compound  symmetry  method  remark  mixing enthalpy with respect to P4/nmm KCaAs and P4/nmm KCaBi [meV per atom]
tetragonal K2Ca2BiAs  P4mm, tetragonal  AM05  doubtful: it includes the strain energy of another functional's geometry  12.97